We ran r2SCAN+rVV10 on rescaled rev-vdW-DF2 geometries on Hf substituting for one Mo atom at a depth of 5.0 Å in Si-terminated tetragonal MoSi2(112) (remark: the same calculation in rev-vdW-DF2 missed its lab check on pure metals) and found that its substitution energy (Hf taken from solid Hf, Mo returned to solid Mo) is 1.34 eV. We ran ωB97M-V//ωB97X-D3(BJ) on gaseous Mo(CO)(CNMe) (name: carbonyl(methyl isocyanide)molybdenum) (remark: a ground state's spin is unsure) and found that its electronic energy of the quintet relative to the triplet is 0.13 eV. When an In atom (with a share of the trapped electrons; neighbours O at 2.15, 2.18, 2.27, 2.31 and 2.39 Å; nearest metal In at 2.83 Å; 2.74 Å from the defect) at interstitial H (charge -1; as a hydroxyl; nearest metals Ga at 2.4 Å, In at 2.6 Å, In at 2.7 Å, In at 3.2 Å and In at 3.2 Å) in amorphous indium gallium zinc oxide with an atomic ratio of In:Ga:Zn = 2:2:1 is calculated with LAK on r2SCAN geometries (remark: such values missed their lab check, which had only other elements; a learned potential made the glass; metals trap two of the electrons, and in HSE06 such forms are almost never as stable as charge +1; includes a lasting rearrangement of the glass), the quadrupole coupling C_Q of ¹¹⁵In is -272 MHz and the field-gradient asymmetry η is 0.27. When the transition state for the gas-phase silylation reaction Nb(CH3O)5 + Si2H6 → Nb(CH3O)4(SiH3) + SiH3OCH3 (on the singlet potential energy surface) is calculated with ωB97X-D3(BJ), the Nb-O distance (breaking bond) is 2.17 Å, the Nb-O Mayer bond order (breaking bond) is 0.36, the Si-Si distance (breaking bond) is 2.51 Å, the Si-Si Mayer bond order (breaking bond) is 0.71, the Nb-Si distance (forming bond) is 2.90 Å and the Nb-Si Mayer bond order (forming bond) is 0.38. When atomic Br adsorbed on Si-terminated Mo3Si(110) is calculated with detailed balance with unit sticking on r2SCAN+rVV10//rev-vdW-DF2 (remark: the same calculation in rev-vdW-DF2 missed its lab check on binding energies), the log10 of the desorption rate constant in s⁻¹ (200 °C) is -17.3, the log10 of the desorption rate constant in s⁻¹ (300 °C) is -11.8 and the log10 of the desorption rate constant in s⁻¹ (400 °C) is -8.0. When TlPt5As in P4/mmm, no. 123 (cell and coordinates from the r²SCAN meta-GGA) is calculated with PBEsol + Boltzmann transport with a constant relaxation time (remark: the same calculation in r2SCAN missed its lab check on Hall coefficients for a constant mean free path; a component's sign depends on the scattering that is assumed), the ordinary weak-field Hall coefficient at 295 K (negative if electron-like) (field along a) is 9.62 ×10⁻¹⁰ m³/C, the ordinary weak-field Hall coefficient at 295 K (negative if electron-like) (field along c) is 8.82 ×10⁻¹⁰ m³/C and the ordinary weak-field Hall coefficient at 295 K (negative if electron-like) (averaged over directions) is 9.35 ×10⁻¹⁰ m³/C. We ran r2SCAN+rVV10 on one Zn atom on free-standing monolayer h-BN with a four-atom hole (one B and its three neighbours) (at the transition state for passing through) and found that its distance from the sheet's mid-plane is 0.00 Å, its Bader charge of Zn is 0.38 e, its Hirshfeld moment of Zn is 0.00 μB, its net spin moment is 0 μB, its shortest Zn-B distance is 2.38 Å and its deformation energy of the sheet is 0.58 eV. We ran DFT (PBEsol) on the tetragonal (P42/nmc) phase of HfO2 doped with Zn on 9.38% of cation sites, with 4.69% of the O sites vacant for charge compensation (no applied stress, one SQS realization with cell contents Hf29Zn3O61) (remark: the same calculation in r2SCAN+rVV10 missed its lab check; the tetragonal cell is distorted, and is tetragonal only on average) and found that its mean static permittivity (at fixed strain) is 25.3, its lowest principal static permittivity (at fixed strain) is 22.7, its middle principal static permittivity (at fixed strain) is 25.8 and its highest principal static permittivity (at fixed strain) is 27.5. We ran DFT (PBEsol) on the ilmenite phase of SrHfO3 (zero applied stress) (remark: not checked against measurements; the ilmenite-type cell's phonons weren't tested) and found that its energy relative to the perovskite phase is 376.4 meV per formula unit. When an In atom (bonded to 5 O; 3.98 Å from the defect) (the higher in coupling of 2 such) at an O vacancy (charge 0; the missing O was bonded to 2 In and 1 Ga; nearest metals In at 1.6 Å, In at 1.8 Å, Ga at 2.8 Å, In at 3.2 Å and In at 3.9 Å) in amorphous indium gallium zinc oxide with an atomic ratio of In:Ga:Zn = 4:1:1 is calculated with r2SCAN meta-GGA (remark: such values missed their lab check, which had only other elements; a learned potential made the glass; includes a lasting rearrangement of the glass), the quadrupole coupling C_Q of ¹¹⁵In is 237 MHz and the field-gradient asymmetry η is 0.73. When a free pair of neutral molybdenum and platinum atoms (lowest electronic state found, relative to the separated-atom limit) is calculated with scalar-relativistic PBE0 (remark: not checked against measurements), the interaction energy (0.8 Å apart) is 681.6 eV, the interaction energy (0.9 Å apart) is 404.9 eV and the interaction energy (1 Å apart) is 244.1 eV. When polar orthorhombic (Pca21) HfO2 with La on 6.25% of the cation sites and compensating vacancies on 1.56% of the O sites ((001) film at -3% biaxial strain, one quasi-random Hf30La2O63 cell, single domain, axis 1 the long one and 3 along the polarization as counted from fluorite) is calculated with DFT (PBEsol) (remark: not checked against measurements), the elastic constant C11 is 421 GPa, the elastic constant C22 is 354 GPa, the elastic constant C33 is 393 GPa, the elastic constant C23 is 157 GPa, the elastic constant C13 is 154 GPa and the elastic constant C12 is 188 GPa. When the surface reaction OCHNCHC(O)O_ads → OCHNCHCO_ads + O_ads on single-crystal Cu(111) is calculated with RPBE//rev-vdW-DF2 (remark: not checked against measurements), the reaction energy (each species adsorbed separately) is 0.70 eV. We ran rev-vdW-DF2//r2SCAN+rVV10 on the etch step (*O)3SiF + PF3(g) → (*O)2SiF2 + *OPF2 (PF3 breaking the Si-O back bond) on α-cristobalite SiO2(101) with 4.9 single silanols per nm² (1.63 nm² cell) (remark: r2SCAN+rVV10 missed its lab check on barriers) and found that its activation barrier (from the adsorbed state) is 1.92 eV, its transition-state energy (relative to the separated reactants) is 1.66 eV, its reverse barrier is 1.05 eV and its overall barrier (largest rise from any state to a later one) is 1.92 eV. We ran r2SCAN molecular dynamics on the recoil ejection of Br from the surface of initially bare monoclinic HfO2(-111), then modified (O replaced by 2 Br: 0.8 per nm²) (one trajectory with 5.881 eV imparted along the outward normal to Br lying 0.20 Å below the uppermost atom and held to the surface by 2 Br-Hf bonds, 1.31 nm² surface cell at 0 K) (remark: the fragment may still share charge with the slab where its flight was stopped) and found that its magnetic moment within the Br's atomic spheres (at 14.98 fs) is 0.00 μB, its magnetic moment within the Br's atomic spheres (at 30.81 fs) is 0.00 μB, its magnetic moment within the Br's atomic spheres (at 45.37 fs) is 0.00 μB, its magnetic moment within the Br's atomic spheres (at 63.37 fs) is 0.00 μB, its magnetic moment within the Br's atomic spheres (at 84.37 fs) is 0.00 μB and its magnetic moment within the Br's atomic spheres (at 105.37 fs) is 0.00 μB. We ran DFT (PBEsol) on polar orthorhombic (Pca21) HfO2 with Nd on 6.25% of the cation sites and compensating vacancies on 1.56% of the O sites (unstressed, one Hf30Nd2O63 special quasi-random structure, single-domain, long axis labelled 1, positive 3 along the polarization relative to the fluorite parent phase) (remark: not checked against measurements) and found that its elastic constant C11 is 359 GPa, its elastic constant C22 is 369 GPa, its elastic constant C33 is 365 GPa, its elastic constant C23 is 124 GPa, its elastic constant C13 is 113 GPa and its elastic constant C12 is 143 GPa.